First-principles data

Compound  Case  Theory  Remark  Result
Ta(NtBu)(NEt2)3 adsorbed on bare Ge(100), with buckled dimers (p(2×2))  molecular adsorption, coverage 0.39 nm⁻²  RPBE-D3//r²SCAN+rVV10  the same calculation in r2SCAN+rVV10 missed its lab check  E_ad (negative values indicate attraction to the surface) -1.19 eV
W(110) with adsorbed SiF2  -  RPBE//rev-vdW-DF2  the same calculation in rev-vdW-DF2 missed its lab check  adsorption energy, with more negative values meaning stronger binding -2.00 eV; formation energy w.r.t. HF(g) + SiH4(g) + H2(g) -2.89 eV
PF3 adsorbed on Ir(111)  -  optB88-vdW//rev-vdW-DF2  the same calculation in rev-vdW-DF2 missed its lab check  adsorption energy, with more negative values meaning stronger binding -1.95 eV; formation energy w.r.t. HF(g) + PH3(g) + H2(g) -3.49 eV
TiN(111) with 1 ML O on the next N sites, H on 1/3 of the O, and adsorbed ZrCl4  molecular adsorption, coverage 1.08 nm⁻²  rev-vdW-DF2  not checked against measurements; an idealized termination  E_ad (negative values indicate attraction to the surface) -1.15 eV
GaMe3 adsorbed on hydroxylated monoclinic ZrO2(-111), with 4.5 bridging OH per nm²  molecular adsorption, coverage 0.75 nm⁻²  HSE06-D3//r²SCAN+rVV10  not checked against measurements; a bond of the surface opens  E_ad (negative values indicate attraction to the surface) -1.50 eV
PhSH adsorbed on hydroxylated α-Al2O3(0001), with 15.3 bridging OH per nm²  molecular adsorption, coverage 0.73 nm⁻²  RPBE-D3//r²SCAN+rVV10  not checked against measurements  E_ad (negative values indicate attraction to the surface) -0.80 eV
Zr(NEtMe)4 adsorbed on bare Si(100), with buckled dimers (p(2×2))  molecular adsorption, coverage 0.42 nm⁻²  HSE06-D3//r²SCAN+rVV10  the same calculation in r2SCAN+rVV10 missed its lab check; partly dissociated, with a bond stretched by over 18%  E_ad (negative values indicate attraction to the surface) -4.43 eV
Al(NMe2)3 adsorbed on hydroxylated anatase TiO2(001), with 4.7 terminal OH per nm²  molecular adsorption, coverage 0.78 nm⁻²  HSE06-D3//r²SCAN+rVV10  not checked against measurements; the real surface's reconstruction is left out; counts from the monomer, though the vapour can be largely dimers; at best metastable, as a reacted form is lower in r2SCAN+rVV10  E_ad (negative values indicate attraction to the surface) -2.15 eV
HCOOH on the (111) surface of rhodium precovered with 4.0 carbon atoms per nm²  slab cell with a surface area of 1.01 nm²  optB88-vdW//rev-vdW-DF2  the same calculation in rev-vdW-DF2 missed its lab check on clean surfaces  adsorption energy, with more negative values meaning stronger binding -0.83 eV
SiH3(NiPr2)* on β-Ga2O3(010) fluorinated with 2.9 on-top and 8.7 bridging F per nm²  molecular adsorption, coverage 0.73 nm⁻²  r²SCAN+rVV10  not checked against measurements; the surface is metastable, as it has a lower form; at best metastable, as a reacted form is lower in r2SCAN+rVV10  E_ad (negative values indicate attraction to the surface) -1.43 eV
CH3CH(CH3)OH adsorbed on Mo(110) precovered with 1.7 PhEt per nm²  1.75 nm² cell, PhEt: ethylbenzene  optB88-vdW//rev-vdW-DF2  the same calculation in rev-vdW-DF2 missed its lab check on clean surfaces; the search may have missed a lower arrangement of the layer  adsorption energy, with more negative values meaning stronger binding -0.95 eV
HfCp2Cl2 adsorbed on 4H-SiC(0001), with one OH on each top Si atom  coverage 1.02 per nm², intact  HSE06-D3//r²SCAN+rVV10  not checked against measurements; an idealized termination  E_ad (negative values indicate attraction to the surface) -0.77 eV
Al(CH3)3 adsorbed on Al-terminated θ-CuAl2(001) precovered with 21.9 Cu per nm²  1.46 nm² cell  rev-vdW-DF2  this method missed its lab check on clean surfaces; the surface itself rearranges; the layer rearranges into a lower form than its reference; an adsorbed state may be short-lived; the layer has a lower arrangement that the search missed; the layer is metastable  adsorption energy, with more negative values meaning stronger binding -1.64 eV; change in adsorption energy relative to the clean surface (positive = weaker binding) -0.65 eV
Al(CH3CH(CH2)CH3)2(CH2CHCH2) adsorbed on Al/Co-terminated CoAl(110)  -  rev-vdW-DF2  this method missed its lab check; a bond is so stretched that an adsorbate may be little more than its pieces; the program warned about an electronic state; some starts fell apart, so it may be short-lived  adsorption energy, with more negative values meaning stronger binding -3.15 eV; formation energy relative to Al(s), CH4(g) and H2(g) 5.33 eV
PH3 adsorbed on α-quartz SiO2(0001) with 9.7 geminal silanols per nm²  coverage 0.70 per nm², intact  ωB97M-V//r²SCAN+rVV10  the same calculation in r2SCAN+rVV10 missed its lab check  E_ad (negative values indicate attraction to the surface) -0.26 eV
atomic bromine on the bare Ru(0001) surface  θ = 0.99 nm⁻²  RPBE  the same calculation in r2SCAN+rVV10 missed its lab check  E_ad (negative values indicate attraction to the surface) -3.19 eV; adsorption energy referenced to half a gas-phase Br2 molecule -2.07 eV
CO on Si-terminated C54 TiSi2(111) with 13.2 preadsorbed Si atoms per nm²  slab cell with a surface area of 1.36 nm²  RPBE//rev-vdW-DF2  the same calculation in rev-vdW-DF2 missed its lab check on clean surfaces; the surface itself rearranges; the search may have missed a lower arrangement of the layer  adsorption energy, with more negative values meaning stronger binding -0.04 eV; change in adsorption energy relative to the clean surface (positive = weaker binding) 0.86 eV
SiMe2Cl2 adsorbed on Si0.5Ge0.5(100)-(2×1), with one H on each dimer atom  molecular adsorption, coverage 0.82 nm⁻²  RPBE-D3//r²SCAN+rVV10  not checked against measurements; one random arrangement of the alloy  E_ad (negative values indicate attraction to the surface) -0.32 eV
AlEt3 adsorbed on bare amorphous InGaZnO4  molecular adsorption, coverage 0.86 nm⁻²  RPBE-D3//r²SCAN+rVV10  not checked against measurements; one small patch, and a learned potential made the glass; counts from the monomer, though the vapour can be largely dimers; at best metastable, as a reacted form is lower in r2SCAN+rVV10  E_ad (negative values indicate attraction to the surface) -2.25 eV
AlMe3 adsorbed on β-Si3N4(0001) with 6.0 Cl and 6.0 NH per nm²  coverage 0.67 per nm², intact  rev-vdW-DF2//r²SCAN+rVV10  not checked against measurements; counts from the monomer, though the vapour can be largely dimers; at best metastable, as a reacted form is lower in r2SCAN+rVV10  E_ad (negative values indicate attraction to the surface) -0.35 eV
adsorbed HF on clean In0.5Ga0.5As(110)  molecular adsorption, coverage 0.69 nm⁻²  rev-vdW-DF2//r²SCAN+rVV10  the same calculation in r2SCAN+rVV10 missed its lab check; the alloy is an ordered stand-in  E_ad (negative values indicate attraction to the surface) -0.51 eV
aniline inhibitor adsorbed on uncovered Cu(111)  molecular adsorption, coverage 1.14 nm⁻²  r²SCAN+rVV10  this method missed its lab check  E_ad (negative values indicate attraction to the surface) -1.17 eV
AlMe2Cl adsorbed on fluorinated monoclinic HfO2(-111), with 18.3 F per nm²  coverage 0.76 per nm², intact  RPA+rSE@PBEsol//r²SCAN+rVV10  not checked against measurements; counts from the monomer, though the vapour can be largely dimers; the surface is metastable, as it has a lower form; a bond of the surface opens  E_ad (negative values indicate attraction to the surface) -1.40 eV
Al(N(CH3)2)2Cl adsorbed on the Al/Sc-terminated Al3Sc(111) surface  -  r²SCAN+rVV10//rev-vdW-DF2  the same calculation in rev-vdW-DF2 missed its lab check  adsorption energy, with more negative values meaning stronger binding -2.24 eV; formation energy relative to Al(s), CH4(g), NH3(g), HCl(g) and H2(g) 0.40 eV